Simulation summary

O5 Ta1 W1 (#15) by r2SCAN+U → mass density 8.67 g/cm³, energy relative to competing phases 29 meV atom⁻¹
In1 Sc1 Te2 (#166) by Boltzmann equation in r2SCAN (remark: without scattering by electrons) → max/min LTC anisotropy at 300 K (DFT-r2SCAN + BTE) 1.81, lattice contribution to the thermal conductivity along the least conducting axis at 300 K, calculated by solving the BTE with the r²SCAN functional 0.63 W/m-K, κl,avg at T = 300 K (r²SCAN) 0.967 W/m-K